Compound  Symmetry  Case  Functional  Remark  Result
the reaction CH2CCHCO* → CHCCHCO* + H* on Al/Ru-terminated RuAl(110)  -  -  optB88-vdW//rev-vdW-DF2  not checked against measurements  reaction energy (each species adsorbed separately) -0.58 eV
cubic Mo-Al compound Mo₃Al  Pm3̄n, No. 223  substitutional Ca impurity at the Mo site, chemical potentials bounded by the elemental phases or spontaneous vacancy formation, competing compounds not considered  optB86b-vdW on r2SCAN geometries  not checked against measurements  solution energy (Mo-rich, Ca from bulk Ca) 3.06 eV; solution energy (Al-rich, Ca from bulk Ca) 2.76 eV